First-principles data

1. CoNiCu3 intermetallic (R3m, #160), (11-20) slab, 5.0 Å slab: DFT (r2SCAN) vacuum work function 4.38 eV
2. Ge3Si (Pmc21, #26), (010) slab, H-terminated 13.7 Å slab: DFT-PBEsol electron affinity χ 3.72 eV
3. Mn3Fe4 intermetallic (C2/m, #12): MEAM (force field) (remark: without LO-TO splitting) ω_max(Γ) 266 cm^-1
4. β-Y2NCl3 (C2/m): DFT-PBEsol electron effective mass m* 1.40 m0
5. HfZr2CN2 (I4/mmm, #139), O_C, on 1 of 5 sublattice sites: rev-vdW-DF2 (remark: doubtful: it includes the strain energy of another functional's geometry) energy of substitution -3.24 eV
6. BaAsF (Cmcm, #63), (110) slab, 8.5 Å slab: hybrid DFT (HSE06) (remark: doubtful: it includes the strain energy of another functional's geometry) surface energy σ 0.58 J m-2
7. UPTe (I4/mmm, #139), Te_P^{0}, 30-atom supercell: DFT-PBEsol average outward movement of the atoms coordinating the defect site 0.147 Å, maximum host-atom displacement Δr_max 0.224 Å
8. AgCuNiSn intermetallic (Ama2, #40): PBEsol+DMFT maximum long-time d-shell magnetic moment in the paramagnetic phase 0.065 Bohr magnetons, highest instantaneous on-site magnetic moment of the d electrons 0.935 Bohr magnetons
9. AgCuHgGeTe4 (I-4, #82), Cd_Hg, on 1 of 5 sublattice sites: MACE-MPA-0 (machine-learned potential) energy of substitution -0.54 eV
10. MgCd4HgS6 (Cm): DFT (r2SCAN) theoretical width of the largest electronic gap close to EF 1.538 eV, theoretical HOMO-LUMO energy gap ΔEHL 1.538 eV
11. Y3ScIn4 intermetallic (P4/mmm, #123), V_Y^{0} (14-fold site), 32-atom supercell: DFT-PBEsol DOS near EF (about ±0.4 eV) 0.678 states/eV per atom
12. Sc2Zn intermetallic (Pnma, #62): PET-OMAD-S (machine-learned potential) VRH shear modulus G 37.86 GPa, Young's modulus (Voigt–Reuss–Hill average) 95.19 GPa, Voigt-Reuss-Hill Poisson ratio ν_VRH 0.257, longitudinal sound velocity vl (polycrystalline) 5.177 km s⁻¹, vt (polycrystal) 2.960 km s⁻¹, Debye temperature from elastic constants 361.4 K
13. GaAl4PAs4 (P1, #1), Si_As (site 4 of 4), on 1 of 12 sublattice sites: PET-MAD-S 1.6 (machine-learned potential) energy of substitution 2.14 eV
14. NbPt5Cu2 intermetallic (C2/m, #12): BEEF-vdW DOS near EF (about ±0.4 eV) 0.617 states/eV per atom
15. Hf4Ta4MnRu7 (P-43m): DFT-PBEsol formation energy -0.49 eV atom⁻¹
16. ilmenite-type magnesium metatitanate, Ru_Ti, on 1 of 14 sublattice sites: r2SCAN+D3(BJ)-ATM total spin moment ms of the cell 2 Bohr magnetons, largest atomic spin magnetic moment 1.298 Bohr magnetons
17. copper gold telluride CuAu2Te4 (C2/m, #12), (110) slab, 7.9 Å slab: DFT-PBEsol surface energy σ 0.38 J m-2
18. Pb2HgSnTe2Se2 (P2/m, #10): PET-MAD-S 1.6 (machine-learned potential) Debye temperature from elastic constants 161.8 K
19. Sc2FeCo3 intermetallic (P63/mmc, #194), (10-10) slab, 12.6 Å slab: hybrid DFT (HSE06) magnetic moment 1.03 μ_B/atom
20. Pd2Au3CuSn6 intermetallic (C2/m, #12), (110) slab, 4.1 Å slab: DFT (r2SCAN) vacuum work function 4.29 eV
21. Ce4Cu4O4Te3S (I4mm, #107): SevenNet-0 (machine-learned potential) bulk modulus B 70 GPa
22. KNaMg2Bi2 (P4mm), As substituting for Bi (site 1 of 2), 1 in 8: hybrid DFT (HSE06) theoretical width of the largest electronic gap close to EF 0.704 eV, theoretical HOMO-LUMO energy gap ΔEHL 0.704 eV
23. yttrium silver sulfide YAgS2 (P-421m, #113): HISS harmonic average of the effective mass of holes over crystal directions 0.605 m0
24. FeRh2Pt intermetallic (P4/mmm, #123), V_Pt^{0}, 32-atom supercell: DFT-PBEsol DOS near EF (about ±0.4 eV) 1.070 states/eV per atom, degree of spin polarisation around EF 8.14 %, total spin moment ms of the cell 31.12 Bohr magnetons, largest atomic spin magnetic moment 3.129 Bohr magnetons